[DFT (r2SCAN)] hexagonal Pr5Ge3C (P63/mcm): NN Pr–C separation = 2.62 angstrom, NN Pr–Ge separation = 3.18 angstrom
[DFT (r2SCAN)] Ca2Ag4In5 (Immm): NN Ag–In separation = 2.77 angstrom, NN Ca–Ag separation = 3.06 angstrom
[DFT (r2SCAN)] Y8GeSi3Se4 (R-3m): NN Y–Si separation = 2.86 angstrom, NN Y–Ge separation = 2.87 angstrom, NN Y–Se separation = 2.98 angstrom
[DFT (r2SCAN)] tetragonal MnRh4CuGa2 (P4/mmm): NN Rh–Cu separation = 2.58 angstrom, NN Rh–Ga separation = 2.58 angstrom, NN Mn–Rh separation = 2.60 angstrom
[DFT (r2SCAN)] tetragonal ordered Hf0.5Ti0.5FeIrGa (P-4m2): NN Fe–Ga separation = 2.59 angstrom, NN Ir–Ga separation = 2.59 angstrom, NN Ti–Fe separation = 2.59 angstrom, NN Ti–Ir separation = 2.59 angstrom, NN Hf–Ir separation = 2.65 angstrom
[DFT (r2SCAN)] tetragonal Pd5ZnSb (P4/mmm): NN Pd–Sb separation = 2.64 angstrom, minimum Pd–Pd interatomic distance = 2.74 angstrom, NN Pd–Zn separation = 2.74 angstrom
[DFT (r2SCAN)] cubic ScNiRuAl (F-43m): NN Ni–Al separation = 2.64 angstrom, NN Sc–Ni separation = 2.64 angstrom, NN Sc–Ru separation = 2.64 angstrom
[DFT (r2SCAN)] tetragonal Ti4TaIr5 (P4/mmm): NN Ti–Ir separation = 2.66 angstrom, NN Ta–Ir separation = 2.84 angstrom
[DFT (r2SCAN)] tetragonal Fe2PtGe (P4/mmm): minimum Fe–Fe interatomic distance = 2.61 angstrom, NN Pt–Ge separation = 2.61 angstrom
[DFT (r2SCAN)] hexagonal RbGaSn (P63/mmc): NN Ga–Sn separation = 2.63 angstrom, NN Rb–Ga separation = 3.95 angstrom
[DFT (r2SCAN)] La5Gd3O12 (P1): NN Gd–O separation = 2.28 angstrom, NN La–O separation = 2.37 angstrom
[DFT (r2SCAN)] tetragonal LiBiPt2O4 (P4/nmm): NN Li–O separation = 1.93 angstrom, NN Pt–O separation = 2.03 angstrom, NN Bi–O separation = 2.28 angstrom
[r2SCAN+U] SrCaMnRuO6 (P21): NN Mn–O separation = 1.89 angstrom, NN Ru–O separation = 1.94 angstrom, NN Ca–O separation = 2.38 angstrom, NN Sr–O separation = 2.45 angstrom
[DFT (r2SCAN)] Zr6PtGe2 (P-62m): NN Zr–Pt separation = 2.70 angstrom, NN Zr–Ge separation = 2.86 angstrom
[r2SCAN+rVV10] monoclinic C5H12ClGaO (P21/c): NN H–C separation = 1.09 angstrom, NN C–O separation = 1.46 angstrom, NN Ga–O separation = 1.91 angstrom, NN Ga–Cl separation = 2.20 angstrom
[DFT (r2SCAN)] tetragonal Rb3CuF7 (P4/mbm): NN Cu–F separation = 1.77 angstrom, NN Rb–F separation = 2.77 angstrom
[r2SCAN+rVV10] C3H5ClN2O (P21/c): NN H–O separation = 1.02 angstrom, NN H–N separation = 1.03 angstrom, NN C–H separation = 1.07 angstrom, NN C–N separation = 1.33 angstrom, NN H–Cl separation = 1.89 angstrom
[r2SCAN+U] SrCeTi2O6 (I-42m): NN Ti–O separation = 1.98 angstrom, NN Ce–O separation = 2.49 angstrom, NN Sr–O separation = 2.58 angstrom
[r2SCAN+rVV10] cubic HgV4Te8 (F-43m): NN V–Te separation = 2.68 angstrom, NN Hg–Te separation = 2.73 angstrom
[r2SCAN+U] trigonal FrCe(SO4)2 (P-3): NN S–O separation = 1.45 angstrom, NN Ce–O separation = 2.38 angstrom, NN Fr–O separation = 3.33 angstrom
[DFT (r2SCAN)] cubic YPdZn4 (F-43m): minimum Zn–Zn interatomic distance = 2.55 angstrom, NN Pd–Zn separation = 3.02 angstrom, NN Y–Zn separation = 3.03 angstrom
[DFT (r2SCAN)] hexagonal Ta3V2Ga3 (P63/mcm): minimum V–V interatomic distance = 2.52 angstrom, NN V–Ga separation = 2.61 angstrom, NN Ta–Ga separation = 2.67 angstrom
[DFT (r2SCAN)] La4Ir2Ge (I-42d): NN La–Ir separation = 2.81 angstrom, NN La–Ge separation = 3.03 angstrom
[DFT (r2SCAN)] tetragonal Ba2PtZn3Ge4 (P-4m2): NN Pt–Ge separation = 2.59 angstrom, NN Zn–Ge separation = 2.59 angstrom, NN Ba–Zn separation = 3.44 angstrom